DFT results

MnSeO4·5H2O(100) in P-1, outermost layer O, subsurface H and SeO2H2, from the bulk band edges by r2SCAN+U+rVV10 → ionization energy 6.6 eV
HfMnSi(001) in Pnma, outermost layer Hf, subsurface Si by DFT-r2SCAN → γ_surf 2.5 J/m^2
K2Ca6Si4O15 in P2/c, Si interstitial by r2SCAN with HSE06 band edges → (4+/2+) CTL above the VBM 2.29 eV, (4+/2+) CTL below the CBM 4.36 eV, (2+/0) CTL above the VBM 4.36 eV, (2+/0) CTL below the CBM 2.30 eV, (0/2−) CTL above the VBM 4.61 eV, (0/2−) CTL below the CBM 2.05 eV
MnAlF5(001) in Cmcm, outermost layer half a plane of AlF, subsurface 2 F, from the bulk band edges by DFT-HSE06 → electron affinity χ 3.8 eV
high-temperature lanthanum borate, substitutional F on the O site, Wyckoff position 4f (0.34, 0.02, 0.67), growth conditions most favorable for the defect by r2SCAN with HSE06 band edges → energy of defect formation with the Fermi level at the gap centre 0.53 eV
Mg3Te2Se in Cc, Mg interstitial by DFT-HSE06 (remark: further charges may be stable) → (2+/+) CTL above the VBM 2.53 eV, (2+/+) CTL below the CBM 0.67 eV, (+/0) CTL above the VBM 2.74 eV, (+/0) CTL below the CBM 0.47 eV
La3ZnAlS7 in P6_3, substitutional Mg on the Al site by DFT-HSE06 → (+/−) CTL above the VBM 0.56 eV, (+/−) CTL below the CBM 2.75 eV
Sm3InS6(010) in Pnnm, outermost layer Sm, subsurface S and S, from the bulk band edges by DFT-r2SCAN (remark: 4f levels left out) → ionization energy 5.0 eV